Simulation summary

Within r2SCAN meta-GGA, TiMn2Ge2 in I4/mmm is found to have an energy change from FM to the most stable non-FM ordering of 44 meV per magnetic atom. YFeO2 in R-3m was studied in r2SCAN+U, where its energy change from FM to the most stable non-FM ordering equals -22.7 meV per magnetic atom. Within r2SCAN meta-GGA, Rb2FeVO5 in P21 is found to have an energy change from FM to the most stable non-FM ordering of -292 meV per magnetic atom. LiReNF5 in P-1 was studied in r2SCAN meta-GGA, where its energy change from FM to the most stable non-FM ordering equals -43 meV per magnetic atom. CrF2 in Pbca was studied in r2SCAN+U+rVV10, where its energy change from FM to the most stable non-FM ordering equals 3.1 meV per magnetic atom. Within r2SCAN meta-GGA, KCuF4 in C2/m is found to have an energy change from FM to the most stable non-FM ordering of -306 meV per magnetic atom. Fe3Sb in Pm-3m was studied in r2SCAN meta-GGA, where its energy change from FM to the most stable non-FM ordering equals 123 meV per magnetic atom. Pr2Tc3O9 in P-3c1 was studied in r2SCAN meta-GGA (remark: 4f moments left out), where its energy change from FM to the most stable non-FM ordering equals -309 meV per magnetic atom.